{"formula": "CoInTeO5", "sg": "P-1", "xc": "r2SCAN+U+rVV10", "enthalpy of formation [eV atom⁻¹]": -1.40}
{"formula": "MnGeN2", "sg": "Pmc21", "xc": "r2SCAN", "calculated min. direct gap [eV]": 1.45}